Simulation summary

Compound & Theory & Remark & Electron barrier from the first layer into the second [eV] & Hole barrier from the first layer into the second [eV] & Calculated first layer's gap [eV] & Calculated second layer's gap [eV] \\
\hline
InSb0.0625As0.9375/Ga0.375In0.625As, pseudomorphic on InSb0.0625As0.9375(110) & HSE06 + spin-orbit coupling & a layer has next to no gap & -0.118 & -0.0437 & 0.207 & 0.0451 \\